Computed values

BeZnSnGeP4 (I-4) (+2.25% shear strain between [001] and [110]) was studied in r2SCAN, where its calculated minimum direct band gap equals 1.421 eV.